Simulation summary

Within HSE, strontium ferrate(IV) (SrFeO3) (Pm-3m) is found to have a computed band gap of 0.26 eV.
H2 In1 Rh2 (I4/mmm) was studied in r2SCAN+rVV10, where its density equals 10.20 g/cm³, its energy above competing phases equals 11 meV/atom, its cohesive energy equals 4.02 eV/atom and its states at Fermi level equals 0.27 per eV per atom.
Within r²SCAN, the (22-3) surface of Sc6Ta2C7 (C2/m) is found to have a surface energy of 1.41 J/m2.
Ca2 O12 Si3 Th1 Zn2 (I4_1/acd) was studied in r2SCAN+U, scaled to measurement, where its energy of Mn²⁺'s emission from r2SCAN+U equals 1.66 eV.
Within r²SCAN, the (310) surface of AgAu2Al3O6 (Cmcm) is found to have an ionization energy of 5.16 eV.
Within HSE, Cu3 S2 Se2 Ta1 (F-43m) is found to have a computed least direct gap of 2.85 eV.
As measured, PbMoO4 (I41/a) has a bulk modulus of 72.4 GPa (wulfenite, single crystal, 298 K, adiabatic). wulfenite (lead molybdate) (I4_1/a) was studied in r²SCAN, where its bulk modulus equals 76 GPa.
Within r²SCAN, a (111)-oriented P1 Rh1 Zn1 surface (Pnma) is found to have a work function of 4.80 eV.
Within GGA-PBEsol, a neutral Ni vacancy in Hf3NiPt2InSnSb (Imm2) (Ni-rich) is found to have a formation energy of 2.80 eV.
A neutral oxygen monovacancy in Ag1 B8 Hf2 In5 O24 (P-1) was studied in r²SCAN, where its change of the net moment by a vacancy equals 0.00 μB.
Within r²SCAN, Ga1 Pd1 Y2 (Imma) is found to have a shear modulus of 31 GPa and a Young's modulus of 83 GPa.
Within r2SCAN+U, Hg1 Mn6 O13 (R-3) (remark: the magnetic order is undecided) is found to have a net magnetic moment of 0.90 μB/atom.
a (001)-oriented Bi2 Mo1 O9 Ti1 Zn1 surface (C2) was studied in r2SCAN+rVV10, where its semilocal ionisation energy equals 7.37 eV and its semilocal electron affinity equals 5.05 eV.
The (0001) surface of Rb4Y2CdHfO8 (P312) was studied in r2SCAN+rVV10, where its semilocal ionisation energy equals 1.53 eV and its semilocal electron affinity equals -2.22 eV.
As1 Te3 (R-3) was studied in r2SCAN+rVV10, where its net magnetic moment equals 0.00 μB/atom.
As7 Ir6 Li6 Na2 (P-6) was studied in r2SCAN+rVV10, where its formation energy equals -0.45 eV/atom.
BiScO3 (Pnma) was studied in r²SCAN, where its energy above competing phases equals 24 meV/atom.
a (110)-oriented tetragonal dichromium boride surface (spin-paired calculation) was studied in r²SCAN, where its surface energy equals 4.12 J/m2.
Within r²SCAN, La3 O12 Sb5 (I-43m) is found to have a density of 5.77 g/cm³, an energy above competing phases of -44 meV/atom and a cohesive energy of 5.30 eV/atom.
O6 Pa2 Tl1 (P-3m1) was studied in r2SCAN+rVV10, where its computed least direct gap equals 0.52 eV.
Mo2 N3 (P-3m1) was studied in r2SCAN+rVV10, where its computed band gap equals 0.00 eV.
Within r²SCAN, a (001)-oriented B4 Co4 Y1 surface (P4_2/nmc) is found to have a surface energy of 2.26 J/m2.
Within r²SCAN, Li2 O9 Pt2 Ti2 (P-3c1) (remark: with most of the surface rearranged) is found to have an elongation of the equilibrium shape of 1, a flatness of the equilibrium shape of 1.02, a mean surface energy of the equilibrium shape of 1.37 J/m², a formation energy of a 5 nm particle of -1.895 eV per atom, a sphericity of the equilibrium shape of 0.95 and a share of the equilibrium shape on {0001} of 0.0 %.
a (0001)-oriented Ca3 Sc2 Sn3 surface (P6_3/mcm) (slab: large) was studied in r²SCAN, where its adsorption energy of H by r2SCAN equals -0.87 eV, its adsorption energy of N by r2SCAN equals -1.60 eV and its adsorption energy of H less that of N by r2SCAN equals 0.74 eV.